Calculated properties

Within BEEF-vdW on rev-vdW-DF2 geometries, an ordered monolayer of the carboxylic acid C12H24O3 (R-COOH → RCOO* + ½ H2, R = 11-hydroxyundecyl) on bare Mo(110) (remark: not checked against measurements; a small difference, which magnifies errors; at one density or more, a carboxylate has bent over, and binds through its carbon too) is found to have a reaction energy per added molecule (on going from 3.58 to 4.09 per nm², negative if favourable) of -1.3 eV and a reaction energy per added molecule (on going from 4.09 to 4.77 per nm², negative if favourable) of -2.2 eV.